## ordered InP0.5Sb0.5 (#164), (10-10)-oriented surface, t_film = 6.9 Å
TM results
remark: doubtful: it includes the strain energy of another functional's geometry
surface energy: 0.6 J/m2

## CdHgZn3Te5 (R3m), (11-20) surface, 8.8 Å film
r2SCAN results
surface energy: 0.2 J/m2

## Rh3Sn (#221), (111)-oriented surface, t_film = 6.8 Å
HSE06 results
remark: doubtful: it includes the strain energy of another functional's geometry
surface energy: 1.4 J/m2

## V2Mo3Cr4 (#164), (10-10)-oriented surface, t_film = 7.3 Å
r²SCAN+rVV10 results
surface energy: 3.8 J/m2